Calculated properties

Calculations on a ScF3(110) (Pm-3m)/MoSe2(0001) (P63/mmc) junction with r²SCAN+rVV10 yield a work of separation of 0.120 J/m2, a closest atomic contact across the interface of 3.20 Å and an interface dipole potential step ΔV of -0.0488 eV.
Calculations on a LaCd(111) (Pm-3m)/YPt3(111) (Pm-3m) junction with r²SCAN+rVV10 yield a work of separation of 3.22 J/m2, a closest atomic contact across the interface of 2.74 Å and a Φ(LaCd) − Φ(YPt3) of -0.999 eV.
With r²SCAN+rVV10, we obtain for a FeNi3(111) (Pm-3m)/Hf(0001) (P63/mmc) junction a work of separation of 4.81 J/m2, a closest atomic contact across the interface of 2.45 Å and a Φ(FeNi3) − Φ(Hf) of 0.581 eV.
Calculations on a MgWO4(110) (P2/c)/BaTiF6(01-12) (R-3m) junction with r²SCAN+rVV10 yield a work of separation of 1.24 J/m2, a closest atomic contact across the interface of 2.03 Å and an interface dipole potential step ΔV of 2.15 eV.
Calculations on a Mg(0001) (P63/mmc)/La2O3(0001) (P-3m1) junction with r²SCAN+rVV10 (remark: this method failed a lab check: work of separation) yield a work of separation of 0.622 J/m2.
With r²SCAN+rVV10, we obtain for a TaC(100) (Fm-3m)/HfO2(001) (P42/nmc) junction (remark: this method failed a lab check: work of separation) a work of separation of 2.00 J/m2.
With r²SCAN+rVV10, we obtain for a LaSeF(10-10) (P63/mmc)/PbS(100) (Fm-3m) junction a work of separation of 0.443 J/m2, a closest atomic contact across the interface of 2.79 Å and an interface dipole potential step ΔV of 0.0850 eV.
Calculations on a Te4O9(0001) (R-3)/Ga4GeO8(20-1) (C2/m) junction with r²SCAN+rVV10 yield a work of separation of 0.253 J/m2, a closest atomic contact across the interface of 2.73 Å and an interface dipole potential step ΔV of 0.236 eV.
Calculations on a TiGe2(010) (Fddd)/SrAu2O4(110) (I41/a) junction with r²SCAN+rVV10 (remark: this method failed a lab check: work of separation) yield a work of separation of 3.59 J/m2.
Calculations on Cmce KO(010) on I4/mmm Ca4Sb2O(001) with r²SCAN+rVV10 yield a work of separation of 1.02 J/m2, a closest atomic contact across the interface of 2.24 Å and an interface dipole potential step ΔV of -2.45 eV.
Calculations on P21/c La2Si2O7(100) on Pnnm CaBr2(100) with r²SCAN+rVV10 yield a work of separation of 0.704 J/m2, a closest atomic contact across the interface of 2.22 Å and an interface dipole potential step ΔV of -3.22 eV.
Calculations on a LaOF(100) (P4/nmm)/SrTiO3(110) (Pm-3m) junction, lattice match 3 with r²SCAN+rVV10 yield a work of separation of 1.03 J/m2, a closest atomic contact across the interface of 2.40 Å and an interface dipole potential step ΔV of -1.16 eV.
With r²SCAN+rVV10, we obtain for a RuO2(101) (P42/mnm)/Sr2Sn(101) (Pnma) junction (remark: this method failed a lab check: work of separation) a work of separation of 2.62 J/m2.
Calculations on a CoSi(110) (P213)/BaF2(110) (Fm-3m) junction with r²SCAN+rVV10 (remark: this method failed a lab check: work of separation) yield a work of separation of 0.752 J/m2.
With r²SCAN+rVV10, we obtain for a Co2MnSi(110) (Fm-3m)/CoSi2(110) (Fm-3m) junction, lattice match 2 a work of separation of 4.58 J/m2, a closest atomic contact across the interface of 2.35 Å and a Φ(Co2MnSi) − Φ(CoSi2) of -0.257 eV.
Calculations on Pm-3m LaMg(111) on Fm-3m HfO2(111), fit 3 with r²SCAN+rVV10 (remark: this method failed a lab check: work of separation) yield a work of separation of 1.01 J/m2.
With r²SCAN+rVV10, we obtain for a Co2B(101) (I4/mcm)/NiSi(011) (Pnma) junction a work of separation of 4.46 J/m2, a closest atomic contact across the interface of 2.11 Å and a Φ(Co2B) − Φ(NiSi) of -0.327 eV.
With r²SCAN+rVV10, we obtain for a Nb3Sn(100) (Pm-3n)/BeO(10-10) (P63mc) junction (remark: this method failed a lab check: work of separation) a work of separation of 1.02 J/m2.
Calculations on a GaSb(111)B (F-43m)/Al2O3(0001) (R-3c) junction, lattice match 2 with r²SCAN+rVV10 yield a work of separation of 1.19 J/m2, a closest atomic contact across the interface of 1.92 Å and an interface dipole potential step ΔV of 1.02 eV.
With r²SCAN+rVV10, we obtain for Ibam SiS2(010) on P63/mmc MoSe2(0001) a work of separation of 0.206 J/m2, a closest atomic contact across the interface of 3.66 Å and an interface dipole potential step ΔV of -0.0973 eV.
Calculations on a GeSe(001) (Pnma)/AlInP2(001) (P-4m2) [zincblende (100)] junction with r²SCAN+rVV10 yield a work of separation of 0.687 J/m2, a closest atomic contact across the interface of 2.34 Å and an interface dipole potential step ΔV of -0.0833 eV.
With r²SCAN+rVV10, we obtain for a GaN(10-10) (P63mc)/BiVO4(11-1) (C2/c) junction a work of separation of 1.10 J/m2, a closest atomic contact across the interface of 1.89 Å and an interface dipole potential step ΔV of 0.489 eV.
Calculations on an Ag(111) (Fm-3m)/Ba3SiO5(112) (I4/mcm) junction with r²SCAN+rVV10 (remark: this method failed a lab check: work of separation) yield a work of separation of 0.429 J/m2.
Calculations on a Ni3Se2(01-12) (R32)/B(11-20) (R-3m) junction with r²SCAN+rVV10 (remark: this method failed a lab check: work of separation) yield a work of separation of 2.41 J/m2.